Computed values

a (001)-oriented Cr2MoGe6 surface [C222, #21] (6.7 Å film) was studied in PBE (remark: doubtful), where its surface formation energy equals 1.3 J/m².
Within PBEsol, Ni2PdPtSi4 [Pm, #6] is found to have a mean bond length at the Si site for 8-fold coordination of 2.501 angstrom.